Computed values

Compound	Space group	Method	Result
Ga$_{5}$Co$_{2}$Hf$_{4}$	#10	r2SCAN meta-GGA	4p orbital population per Ga atom (occupied states) 2.2; centroid of the occupied Ga 4p PDOS (E$_{F}$ = 0) -3.19 eV
Pd$_{7}$Sc$_{3}$	#12	r2SCAN meta-GGA	3d orbital population per Sc atom (occupied states) 1.7; centroid of the occupied Sc 3d PDOS (E$_{F}$ = 0) -2.76 eV; 4d orbital population per Pd atom (occupied states) 9.3; centroid of the occupied Pd 4d PDOS (E$_{F}$ = 0) -3.13 eV
Ir$_{3}$SrGe$_{2}$	#191	r2SCAN meta-GGA	5d orbital population per Ir atom (occupied states) 8.2; centroid of the occupied Ir 5d PDOS (E$_{F}$ = 0) -2.76 eV; 4s orbital population per Ge atom (occupied states) 1.4; centroid of the occupied Ge 4s PDOS (E$_{F}$ = 0) -9.87 eV; 4p orbital population per Ge atom (occupied states) 2.9; centroid of the occupied Ge 4p PDOS (E$_{F}$ = 0) -4.43 eV
Sn$_{3}$Rh$_{2}$Ba	#63	r2SCAN meta-GGA	5p orbital population per Ba atom (occupied states) 6.0; centroid of the occupied Ba 5p PDOS (E$_{F}$ = 0) -14.16 eV; 4d orbital population per Rh atom (occupied states) 8.5; centroid of the occupied Rh 4d PDOS (E$_{F}$ = 0) -2.64 eV; 5s orbital population per Sn atom (occupied states) 1.4; centroid of the occupied Sn 5s PDOS (E$_{F}$ = 0) -8.09 eV
NiOBr	P4/nmm	r²SCAN+U+rVV10	3d orbital population per Ni atom (occupied states) 8.2; centroid of the occupied Ni 3d PDOS (E$_{F}$ = 0) -3.35 eV; 2p orbital population per O atom (occupied states) 5.2; centroid of the occupied O 2p PDOS (E$_{F}$ = 0) -3.40 eV; 4p orbital population per Br atom (occupied states) 5.0; centroid of the occupied Br 4p PDOS (E$_{F}$ = 0) -3.31 eV
dithionitronium hexafluoroarsenate	#12	r²SCAN+rVV10	3p orbital population per S atom (occupied states) 3.3; band center ε_3p − E$_{VBM}$ of occupied S states -2.38 eV; 2p orbital population per F atom (occupied states) 5.6; band center ε_2p − E$_{VBM}$ of occupied F states -3.24 eV
PbYb	#123	r2SCAN meta-GGA	5d orbital population per Yb atom (occupied states) 1.7; centroid of the occupied Yb 5d PDOS (E$_{F}$ = 0) -3.51 eV; 4f orbital population per Yb atom (occupied states) 13.8; centroid of the occupied Yb 4f PDOS (E$_{F}$ = 0) -0.44 eV; 6s orbital population per Pb atom (occupied states) 1.4; centroid of the occupied Pb 6s PDOS (E$_{F}$ = 0) -8.76 eV
CoFeLa$_{2}$Si$_{2}$	#115	r2SCAN meta-GGA	3d orbital population per Co atom (occupied states) 7.9; centroid of the occupied Co 3d PDOS (E$_{F}$ = 0) -2.10 eV; 3p orbital population per Si atom (occupied states) 3.0; centroid of the occupied Si 3p PDOS (E$_{F}$ = 0) -2.87 eV
IrMg$_{2}$	#63	r2SCAN meta-GGA	5d orbital population per Ir atom (occupied states) 8.7; centroid of the occupied Ir 5d PDOS (E$_{F}$ = 0) -2.09 eV
RhLaGeO	#129	r2SCAN meta-GGA	5d orbital population per La atom (occupied states) 1.4; centroid of the occupied La 5d PDOS (E$_{F}$ = 0) -3.98 eV; 4f orbital population per La atom (occupied states) 0.2; centroid of the occupied La 4f PDOS (E$_{F}$ = 0) -3.24 eV; 4d orbital population per Rh atom (occupied states) 8.4; centroid of the occupied Rh 4d PDOS (E$_{F}$ = 0) -2.62 eV
Sn(OH)Cl$_{3}$·3H$_{2}$O	#14	r²SCAN+rVV10	5s orbital population per Sn atom (occupied states) 0.9; band center ε_5s − E$_{VBM}$ of occupied Sn states -7.41 eV; 5p orbital population per Sn atom (occupied states) 1.0; band center ε_5p − E$_{VBM}$ of occupied Sn states -3.47 eV; 2p orbital population per O atom (occupied states) 5.0; band center ε_2p − E$_{VBM}$ of occupied O states -3.74 eV
WScSi	#62	r2SCAN meta-GGA	3d orbital population per Sc atom (occupied states) 1.9; centroid of the occupied Sc 3d PDOS (E$_{F}$ = 0) -1.70 eV; 5d orbital population per W atom (occupied states) 5.1; centroid of the occupied W 5d PDOS (E$_{F}$ = 0) -2.31 eV; 3p orbital population per Si atom (occupied states) 3.1; centroid of the occupied Si 3p PDOS (E$_{F}$ = 0) -3.08 eV